Calculated properties

| formula | space group | theory | calculated band-gap energy [eV] |
|---|---|---|---|
| AcCuTeO6 | P312, no. 149 | hybrid DFT (HSE06) | 2.63 |
| TiNH | F-43m, no. 216 | HLE17 | 0.72 |